Calculated properties

free pair of neutral oxygen and rubidium atoms, lowest-energy electronic state found; scalar-relativistic r²SCAN; ε_HOMO(R = 1 Å): -2.39 eV; ε_HOMO(R = 1.1 Å): -2.38 eV; ε_HOMO(R = 1.2 Å): -2.47 eV; ε_HOMO(R = 1.3 Å): -2.74 eV; ε_HOMO(R = 1.4 Å): -3.18 eV; ε_HOMO(R = 1.5 Å): -3.72 eV
an isolated pair of neutral Ba and Tl atoms, lowest electronic state found; scalar-relativistic r²SCAN; ε_HOMO(R = 2.6 Å): -3.05 eV; ε_HOMO(R = 2.8 Å): -3.16 eV
an isolated pair of neutral F and Ba atoms, lowest electronic state found; scalar-relativistic r²SCAN; ε_HOMO(R = 0.5 Å): -3.05 eV; ε_HOMO(R = 0.6 Å): -3.41 eV; ε_HOMO(R = 0.7 Å): -3.12 eV; ε_HOMO(R = 0.8 Å): -2.36 eV; ε_HOMO(R = 0.9 Å): -2.35 eV; ε_HOMO(R = 1 Å): -2.31 eV
an isolated pair of neutral Ne and Au atoms, lowest electronic state found; scalar-relativistic r²SCAN; ε_HOMO(R = 0.6 Å): -4.33 eV; ε_HOMO(R = 0.7 Å): -4.37 eV; ε_HOMO(R = 0.8 Å): -3.41 eV; ε_HOMO(R = 0.9 Å): -2.80 eV; ε_HOMO(R = 1 Å): -2.44 eV; ε_HOMO(R = 1.1 Å): -2.24 eV